Simulation summary

formula	space group	system	theory	remark	result
polar orthorhombic ZrO2 (space group 29) with cation-site Y at 6.25% and compensating O vacancies on 1.56% of the O sublattice	-	film orientation (111), -3% biaxial strain, single quasi-random Zr30Y2O63 supercell, lowest unconstrained path located for switching 32 formula units	HSE06 on r2SCAN+rVV10 geometries	-	calculated band gap (at the transition state) 5.21 eV
reaction SiBr* → Br* + Si* on Si-terminated hexagonal MoSi2(10-11)	-	-	r2SCAN+rVV10//rev-vdW-DF2	the same calculation in rev-vdW-DF2 missed its lab check	E_TS − E_IS, with the adsorbed reactant as initial state 0.66 eV
Mo(110) with 3.6 Cl per nm² on its terrace	-	etch step *MoCl3 + *Cl → MoCl4(g) (the Mo is an adatom, and takes Cl from the terrace), 1.12 nm² cell	r2SCAN+rVV10	-	r(Mo-Cl) at the TS, bond formed 3.25 Å; Mo-Cl distance at the transition state, a bond that the reaction breaks, shorter of two 3.30 Å; Mo–Cl distance at the saddle point, longer of two bonds broken by the reaction 3.64 Å; ω_imag at the TS, lower bound on its absolute value 131 cm-1
aqueous [Cr(SO4)(H2O)5]⁺ ion	-	octahedral, quartet, ligand bound by 1 sulfuryl O; ligand, in any protonation state: sulfate	ωB97M-V/SMD//B3LYP-D4 with 12 explicit outer waters	a structure keeps a stray imaginary mode	net IAO charge on the outer-sphere waters 0.60 e
bilayer of a-HfO2 on top of a-In3GaZn2O8	-	Zn atom (bonded to 4 O at 1.96 to 2.02 Å; 2.2 Å from the defect's centre; 1.5 Å into the amorphous In3GaZn2O8 from the interface) at an O vacancy (charge +2; 1.6 Å into the amorphous In3GaZn2O8 from the interface) in a stack	r2SCAN ΔSCF on HSE06 geometries	atoms' shifts narrowly missed their lab check; one small model of the interface; includes a wider rearrangement of the stack	E_B(Zn 2p, with defect) − E_B(Zn 2p, same atom without defect) 0.70 eV
splitting of cyclo[CCHCHCHCHCH] into cyclo[CCCHCHCHCH] and atomic hydrogen on silicon-terminated tetragonal WSi2(112) (all species adsorbed)	-	-	harmonic transition-state theory on optB88-vdW//rev-vdW-DF2	the same calculation in rev-vdW-DF2 missed its lab check on barriers	log10 k_f(200 °C) in s⁻¹ -4.0; log10 k_f(300 °C) in s⁻¹ -1.2; log10 k_f(400 °C) in s⁻¹ 0.9; common logarithm of the rate constant of the back reaction in s⁻¹ per site, at 300 °C and unit coverages 0.2
Si(100)-(2×1), with one H on each dimer atom	-	F atom (bonded to Ta; F-Ta 1.87 Å; one of 4 alike) of intact adsorbed TaF5, coverage 0.85 per nm²	r2SCAN on r2SCAN+rVV10 geometries	-	Q_Bader of F (ground state) -0.64 e
Si2Cl6* → SiCl2SiCl3* + Cl* on C49 TiSi2(021) (Si-terminated, a < c < b setting)	-	-	RPBE//rev-vdW-DF2	-	energy of the activated complex relative to the reactant in the gas phase 1.29 eV
S-doped Σ9 (114)[1-10] symmetric tilt grain boundary of fcc Rh	-	solute concentration at the boundary of 1 atom/1.23 nm²	PBEsol	only its sign in r2SCAN was checked against measurements; the fracture surfaces are metastable	change in Griffith work of interfacial separation per solute atom (Rice-Wang, negative if embrittling), solute kept at the site where cleavage finds it -1.80 eV
gaseous Ru(CO)3(OH2)⁺	-	doublet, cation of: aquatricarbonylruthenium	ωB97X-D3(BJ)	-	highest integrated spin density on one carbonyl ligand (Hirshfeld partitioning) 0.01; Hirshfeld spin population on the aqua ligand 0.0
amorphous In-Ga-Zn oxide (In:Ga:Zn = 1:2:1)	-	Zn atom (neighbours O at 1.90 and 1.90 Å; H at 1.61 Å; nearest metal Zn at 2.89 Å; 1.61 Å from the defect) at an O vacancy holding two H (charge 0; as two H on metals; the missing O was bonded to 1 Ga and 3 Zn; nearest metals Zn at 1.7 Å, Zn at 1.9 Å, Zn at 1.9 Å, Ga at 2.4 Å and In at 3.5 Å)	HSE06 ΔSCF on r2SCAN geometries	not checked against measurements; a learned potential made the glass; includes a lasting rearrangement of the glass	Zn 2p core-level shift (CLS) from the mean Zn binding energy in the pristine film 0.44 eV
amorphous multicomponent oxide with In, Ga and Zn cations in a mole ratio of 4:1:1	-	O atom (bonded to 3 In; to 3 In and 1 Zn without the defect; 3.46 Å from the defect) at interstitial H (charge -1; as H on metal; nearest metals In at 1.8 Å, In at 2.5 Å, In at 2.9 Å, Zn at 3.3 Å and Zn at 3.5 Å)	LAK on r2SCAN geometries	such values missed their lab check; a learned potential made the glass; usually not the lowest form at this charge; includes a lasting rearrangement of the glass	nuclear quadrupole coupling constant C_Q of ¹⁷O 4.33 MHz
ZrCuSn	Pnma	r2SCAN structure, axes b < a < c	HSE06 + Boltzmann transport with a constant mean free path	not checked against measurements	transverse ordinary magnetoresistance Δρ/ρ_0 (three-axis mean, B × mean free path = 100 T·nm) 1.3 %; transverse ordinary magnetoresistance Δρ/ρ_0 (three-axis mean, B × mean free path = 1000 T·nm) 41 %; ordinary (orbital) longitudinal magnetoresistance averaged over three axes at a field–mean-free-path product of 100 T nm 0.73 %; ordinary (orbital) longitudinal magnetoresistance averaged over three axes at a field–mean-free-path product of 1000 T nm 22 %
the gas-phase reaction MoOCl4 + SiH(OSiH3)3 → MoH(O)Cl3 + SiCl(OSiH3)3	-	second reactant: a molecular model of a hydride; surface modeled: silica	ωB97X-D3(BJ)	-	entropy of activation at 298 K and 1 bar (singlet pathway, from separated reactants) -202.8 J/(mol K); ZPE correction to the singlet barrier height measured from the isolated reactants 4.2 kJ mol⁻¹
amorphous SiO2 with 4.1 OH per nm²	-	etch step (*O)3SiF + SF4(g) → (*O)2SiF2 + *OSF3 (SF4 breaking the Si-O back bond), at the Si that starts bonded to F at 1.58, O at 1.60, O at 1.61 and O at 1.63 Å, whose 1.60 Å bond breaks, 1.45 nm² cell	r2SCAN+rVV10	one patch of a glass that a learned potential made; one site of one small amorphous model; the reference surface relaxed to a lower form; the surface is metastable, as it has a lower form	ΔZPE‡ (relative to the adsorbed state) 0.00 eV; ZPE correction to E_TS (referenced to the separated reactants) 0.02 eV; zero-point vibrational energy (ZPVE) correction to the pre-reaction adsorption energy 0.02 eV; ΔZPE_rxn (separated reactants → product) 0.02 eV
reaction Co(tmeda)Cl2* + Si* → Co(tmeda)Cl* + SiCl* on Co/Si-terminated CoSi(100)	-	tmeda: tetramethylethylenediamine	rev-vdW-DF2	this method puts whole depositions too far uphill	energy change of the surface reaction, each species adsorbed on its own 0.19 eV